Calculated properties

At the r2SCAN level, a Zn atom (bonded to 4 O; 3.95 Å from the defect) at interstitial H (charge +1; as a hydroxyl; nearest metals Ga at 2.4 Å, Ga at 2.5 Å, In at 2.5 Å, In at 2.6 Å and Zn at 3.3 Å) in a-InGaZnO$_{4}$ (remark: such values missed their lab check; a learned potential made the glass) shows a ⁶⁷Zn quadrupolar coupling constant C_Q of -13.0 MHz and an electric field gradient asymmetry parameter of 0.68. At the ωB97M-V//ωB97X-D3(BJ) level, dissociative ionization of gaseous AlH$_{2}$(NH$_{2}$) into AlH(NH$_{2}$) + H⁺ + 2 e⁻ by electron impact (remark: not checked against measurements) shows a 0 K thermochemical limit for the reaction of 17.18 eV. At the PBEsol on HSE06 geometries level, interstitial Fe in alpha-Al2O3 [R-3c] (charge 0, spin 1, about S6 symmetry, nucleus: Al with 6 O at 1.87 to 2.05 Å and 1 Fe at 2.13 Å, 2.13 Å from the atom with the most spin, mean of 2 alike) (remark: the isotropic part lacks core polarization) shows a ²⁷Al Fermi contact coupling A$_{iso}$ of -50.2 MHz and a b(²⁷Al) = (A$_{∥}$ − A$_{iso}$)/2 of 0.79 MHz. According to r2SCAN+rVV10, an unsupported (110) nanosheet comprising 8 cationic layers of m-HfO$_{2}$ (P21/c) (surface oxygen replaced by fluorine (2 F per O), 3 O exchanged per side per 38 Å²) (remark: not checked against measurements) has a mean bond length of F bound to 3 cations (inside the film) of 2.19 Å and a mean Bader charge of F bound to 3 cations (inside the film) of -0.77 e. At the RPBE//rev-vdW-DF2 level, V$_{5}$P$_{3}$ (vanadium phosphide) [P6$_{3}$/mcm] (remark: not checked against measurements) shows a heat of formation (from solid V and black phosphorus) of -0.8 eV per atom. According to r2SCAN, a Fe-for-Ge substitution in zinc blende Ge$_{0.5}$Si$_{0.5}$ (modeled as ordered, uncharged defect) has an off-centre shift of iron relative to the lattice site of 0.00 Å. According to PBE0-D3(BJ)//ωB97X-D3(BJ), the gas-phase dissociative ionization e⁻ + PdCp(allyl) → PdCp⁺ + allyl + 2 e⁻ (remark: not checked against measurements) has a 0 K thermochemical limit for the reaction of 9.75 eV. At the B3LYP-D4/C-PCM level, the second intermediate in the aqueous cleavage of the Si-Si bond of Si(OSiH3)2(SiH3)-SiH3 (a cluster model of silicon under its native oxide) by OH⁻ (3 further explicit waters, etchant at 1 mol/L, associative path; at this point: with the bond broken and a new group on the center) shows a Si-Si bond distance (bond to the leaving group) of 4.448 Å.